Calculated properties

the Ga0.625Al0.375P–GaP heterointerface, pseudomorphic on Ga0.625Al0.375P(001) was studied in HSE06 + spin-orbit coupling, where its ΔEc (GaP relative to Ga0.625Al0.375P) equals 0.187 eV, its ΔEv (Ga0.625Al0.375P relative to GaP) equals -0.233 eV, its calculated energy gap of Ga0.625Al0.375P equals 2.235 eV and its calculated energy gap of GaP equals 2.190 eV.